Calculations on S on Si's site next to Te on Si's site in diamond cubic Si (Fd-3m) (charge +2, atom: Te with 3 Si at 2.57 Å and 1 S at 3.22 Å, part of the defect) with r2SCAN ΔSCF (remark: such values missed their lab check, which had only other elements; one k-point can split like atoms by about 0.3 eV) yield a Te 3d binding energy minus that of tellurium substituting for silicon in charge state +2 of -0.83 eV, an initial-state contribution to the Te 3d core-level shift relative to substitutional Te on the Si site in charge state +2 of -0.97 eV and a core-hole screening contribution to the Te 3d binding-energy shift with respect to substitutional Te_Si with charge +2 of 0.14 eV.